DFT results

According to rev-vdW-DF2, H$_2$NiO$_2$ [P-3m1] has a bulk modulus of 65 GPa. In experiments on it, the bulk modulus is 88 GPa.